## Y7SbS5 (Cmcm)
DFT-HSE06 results
computed bandgap energy: 0.00 eV

## Sc3Ru2Si3 (Cmcm)
DFT-r2SCAN results
heat of formation: -0.94 eV per atom